{"formula": "Pt2GeSi", "sg": "P21", "xc": "MACE-MPA-0 (machine-learned potential)", "remark": "doubtful", "volume [Å³/atom]": 15.9}
{"formula": "ordered Ta0.5Nb0.5P", "sg": "#8", "case": "+0.8% biaxial strain parallel to (010)", "xc": "DFT-PBEsol", "volume [Å³/atom]": 15.7}
{"formula": "LiPtGaCl6", "sg": "#163", "xc": "DFT-PBEsol", "volume [Å³/atom]": 19.7}
{"formula": "Ti5C2N3", "sg": "#166", "case": "-3% biaxial strain parallel to (0001)", "xc": "DFT-PBEsol", "volume [Å³/atom]": 9.1}